{"compound": "Na2MnCoAs2", "space_group": "P-4m2", "system": "-1.6% biaxial strain in the (110) plane", "method": "PBEsol", "remark": "doubtful", "net magnetic moment μ [μ_B/atom]": 0.23}
{"compound": "La3Ni4Sn4", "space_group": "Immm", "method": "PBE", "net magnetic moment μ [μ_B/atom]": 0.00}
{"compound": "MnP", "space_group": "P6_3/mmc", "method": "PBE", "remark": "not the ground state", "net magnetic moment μ [μ_B/atom]": 0.66, "experiment": "MnP (Pnma): saturation moment per atom 0.65 μB (saturation moment per Mn atom)"}
{"compound": "BaMoP2O8", "space_group": "C2/m", "system": "-0.8% biaxial strain in the (001) plane", "method": "PBEsol", "net magnetic moment μ [μ_B/atom]": 0.17}
{"compound": "PdMnSbBi", "space_group": "P3m1", "method": "PBEsol", "net magnetic moment μ [μ_B/atom]": 0.00}
{"compound": "MnFePt6", "space_group": "P4/mmm", "system": "+1.5% biaxial strain parallel to (100)", "method": "PBEsol", "net magnetic moment μ [μ_B/atom]": 1.08}
{"compound": "Fe3CoNi8", "space_group": "P2/m", "system": "+1.5% biaxial strain parallel to (010)", "method": "PBE", "net magnetic moment μ [μ_B/atom]": 1.25}
{"compound": "Fe2SnBi3O8", "space_group": "Ama2", "method": "r2SCAN", "net magnetic moment μ [μ_B/atom]": 0.03}
{"compound": "Cu2FeSnS4", "space_group": "Fmm2", "method": "r2SCAN", "net magnetic moment μ [μ_B/atom]": 0.00}
{"compound": "Mn6ZnGaN2", "space_group": "Fm-3m", "method": "LDA", "remark": "doubtful", "net magnetic moment μ [μ_B/atom]": 0.56}
{"compound": "siderite (FeCO3)", "method": "LDA", "remark": "not the ground state", "net magnetic moment μ [μ_B/atom]": 0.00}
{"compound": "MnP-type FeAs", "system": "+1.6% biaxial strain parallel to (001), zero out-of-plane strain", "method": "PBEsol", "net magnetic moment μ [μ_B/atom]": 0.00}